First-principles data

CHC(CF2)O(a) → CHC(CF)O(a) + F(a) on the Cu(111) facet / rev-vdW-DF2 / C-F separation at the saddle point for the dissociating bond: 2.17 Å / magnitude of the imaginary vibrational wavenumber at the saddle point, slab kept rigid: 174 cm-1 / transition-state net Bader charge of the adsorbate: -1.22 e / ZPE difference between transition state and initial state: -0.08 eV